DFT results

Q: What does DFT (PBEsol) give for HfAl2 (P6/mmm, #191)?
A: The calculated bandgap energy is 0.0 eV.

Task: estimate the MS2 result for YZnGa (P6_3mc, #186) (under 12 GPa pressure).
Answer: atomic volume 17 Å^3/atom

Q: What does MACE-MPA-0 (machine-learned potential) give for MnCoNi3 (Cm, #8)?
A: The atomic volume is 11 Å^3/atom.

Q: What does OFR2 give for Ga2AlNSb2 (I-4m2, #119)?
A: The formation energy per atom is 0.4 eV/atom.

Task: estimate the DFT (PBEsol) result for BaMgPd2Zn (I-4m2, #119).
Answer: DOS within ~0.2 eV of EF 0.376 states/eV per atom, direction-averaged ωp 4.082 eV, ab-plane unscreened plasma frequency 4.494 eV, Drude plasma frequency for light polarized along c 3.096 eV, orientationally averaged ρλ figure of merit 19.58 10⁻¹⁶ Ω m² and in-plane ρλ product 16.63 10⁻¹⁶ Ω m²

Q: What does HSE06 hybrid DFT give for RbBa2TaO5 (Immm, #71) (biaxially strained by +1.6% in the (010) plane, cell otherwise fixed)?
A: The calculated direct gap Eg,dir is 4.674 eV.

Q: What does MS-PBEl give for SrRhSi6 (P4/mmm, #123)?
A: The calculated bandgap energy is 0.0 eV.

Q: What does SevenNet-0 (machine-learned potential) give for Cd4In6O12Te (I-43m)?
A: The compression modulus is 70 GPa.